Computed values

orthorhombic SrCuO₂, Ca_Sr, 1 in 8 / r2SCAN+SOC / density of states N(E) averaged over approximately EF ± 0.4 eV: 0.174 states/eV per atom
Ta₂Ru₅Rh (No. 38) / r2SCAN+SOC / density of states N(E) averaged over approximately EF ± 0.4 eV: 1.016 states/eV per atom
Ir₃RuO₈ (No. 148) / DFT-PBEsol (remark: doubtful: the average over energy may be far from the value at the Fermi level itself, and can even change the other way) / density of states N(E) averaged over approximately EF ± 0.4 eV: 0.603 states/eV per atom
Pd₈Cu₃ (No. 12) / DFT-r2SCAN / density of states N(E) averaged over approximately EF ± 0.4 eV: 1.186 states/eV per atom
NiAu4Cu2 (I4/mmm), neutral Au-on-Ni antisite, 28-atom cell / DFT (LDA) / density of states N(E) averaged over approximately EF ± 0.4 eV: 0.418 states/eV per atom
Mn₃IrPt₁₁Ga (No. 99) / DFT-HSE06 / density of states N(E) averaged over approximately EF ± 0.4 eV: 0.464 states/eV per atom / spin polarization around the Fermi energy: 10.65 % / maximum atom-resolved spin moment: 4.337 μ_B
WMoRu₃Co₃ (No. 187), Rh_Ru, 1 in 9 / WC / density of states N(E) averaged over approximately EF ± 0.4 eV: 0.912 states/eV per atom
SrPt₂ZnIn (No. 119), Hg_Zn, 1 in 5 / vdW-DF3-opt1 / density of states N(E) averaged over approximately EF ± 0.4 eV: 0.439 states/eV per atom